Within DFT-r2SCAN, Co3Ag (No. 59) is found to have a formation energy per atom of 0.30 eV atom⁻¹.

Ca2Pd6Si (R-3m) was studied in DFT-r2SCAN, where its formation energy per atom equals -0.78 eV atom⁻¹.

Within DFT-HSE06, ordered Hf1.5Zr1.5PAs (No. 8) is found to have a formation energy per atom of -1.03 eV atom⁻¹.

Ca3PBr3 (No. 221) was studied in vdW-DF2, where its formation energy per atom equals -2.16 eV atom⁻¹.